Calculated properties

Crystal  Symmetry  Theory  Result
ZrRhCu2  I4/mmm  DFT-r2SCAN  density 9.23 g/cm³; energy above competing phases 3 meV/atom; cohesive energy 5.16 eV/atom; states at Fermi level 0.33 per eV per atom
Al4Ga2O10  Pnnm, #58  G₀W₀@r2SCAN, before the exciton  calculated band gap by G0W0, before the exciton 6.98 eV